DFT results

Ca5Se4Te in I4/m, tetragonal
functional: PBEsol
harmonic mean of the directional hole effective masses: 0.366 m_e

Ba2AuS2Br in R-3m, rhombohedral
functional: GAM
remark: doubtful
harmonic mean of the directional hole effective masses: 3.489 m_e

InTiF5 in Imm2, orthorhombic
functional: r2SCAN
remark: doubtful
harmonic mean of the directional hole effective masses: 0.888 m_e

rhombohedral Bi2Te3 in R-3m, rhombohedral
functional: r2SCAN+D3(BJ)
harmonic mean of the directional hole effective masses: 0.165 m_e
measured: hole mass = 0.21 m_e (300 K)